{"compound": "rhombohedral KNaBa2Br6", "space_group": "R3, rhombohedral", "method": "MACE-MPA-0+D3(BJ) (machine-learned potential)", "average volume per atom [A^3/atom]": 38.8}
{"compound": "monoclinic CdHgZn2Te4", "space_group": "Cm, monoclinic", "method": "B3LYP", "average volume per atom [A^3/atom]": 33.8}
{"compound": "tetragonal Sr4SbTe2Cl", "space_group": "I4/mmm, tetragonal", "system": "-1.2% isotropic strain within the (100) plane", "method": "DFT-PBEsol", "computed band gap [eV]": 0.85}
{"compound": "orthorhombic NbPd2", "space_group": "Immm, orthorhombic", "method": "DFT (LDA)", "average volume per atom [A^3/atom]": 14.9}
{"compound": "tetragonal CaCu2SiS4", "space_group": "I-42m, tetragonal", "system": "uniaxial strain ε = +0.8% along [100]", "method": "DFT-r2SCAN", "E_strain [meV atom⁻¹]": 0.176, "tension-positive uniaxial stress [GPa]": 0.369}
{"compound": "rhombohedral Zn3GaAlS6", "space_group": "R3m, rhombohedral", "method": "HSE06+D3(BJ)", "computed band gap [eV]": 0.83}
{"compound": "tetragonal Cs2MgI2Cl2", "space_group": "I4/mmm, tetragonal", "method": "DFT-r2SCAN", "remark": "without LO-TO splitting", "top zone-centre optical mode [cm⁻¹]": 219}
{"compound": "CuGa3Sb2Te2", "space_group": "P-4m2", "method": "PET-OMAD-S (machine-learned potential)", "incompressibility [GPa]": 51}
{"compound": "rhombohedral ZnInAsTe", "space_group": "R3m, rhombohedral", "method": "PBEsol+D3", "computed direct gap Eg,dir [eV]": 0.162}
{"compound": "tetragonal CaAu2GaAl", "space_group": "I-4m2, tetragonal", "system": "constrained to the CaZn2GaAl lattice", "method": "DFT-PBEsol", "phonon-limited basal-plane resistivity at 300 K [μΩ·cm]": 14.36, "phonon resistivity ρph parallel to c at T = 300 K [μΩ·cm]": 22.03, "electron-phonon coupling constant λ": 0.651, "electronic mean free path at T = 300 K [nm]": 6.617}
{"compound": "hexagonal La2Cu2GeSn", "space_group": "P-6m2, hexagonal", "method": "DFT-PBEsol", "average volume per atom [A^3/atom]": 22.7}
{"compound": "cubic MgTiAuCu", "space_group": "F-43m, cubic", "method": "DFT (LDA)", "DOS near EF (about ±0.2 eV) [states/eV per atom]": 0.578, "Fermi velocity averaged over the Fermi surface [10⁵ m/s]": 3.591}